Calculated properties

Q: What does DFT (r2SCAN) give for O-form P2O5 (at 600 K)?
A: The intragranular κ_lat along the a axis (grain size 100 nm) is 3.5 W/(m·K), the lattice thermal conductivity along the b axis within a single 100 nm grain is 2.5 W/(m·K) and the lattice thermal conductivity κL of an individual 100 nm crystallite along the c axis is 1.7 W/(m·K).

Task: estimate the DFT (r2SCAN) result for BiFeO4 (Cmmm, orthorhombic).
Answer: molecular-field ordering temperature 302 K, Curie–Weiss θ -403 K and maximum spin wave speed c_max 18 km/s

Task: estimate the DFT (r2SCAN) result for Au-197 Moessbauer spectrometry of YAu4Zn2 (I4/mmm, tetragonal).
Answer: nuclear quadrupole splitting of Au 1.41 mm/s, EFG Vzz (Au) 11.5 ×10²¹ V/m² and Au quadrupolar asymmetry parameter ηQ 0.99

Task: estimate the AM05 result for body-centered cubic Na.
Answer: longitudinal elastic wave velocity 3.30 km/s, S-wave velocity VS 1.65 km/s and T_Debye 151 K
Experiment gives it a longitudinal speed of sound of 3310 m/s (293 K), a transverse speed of sound of 1620 m/s, or 1.62 km/s (at 12 MHz) and a Debye temperature of 158 K (low temperature limit).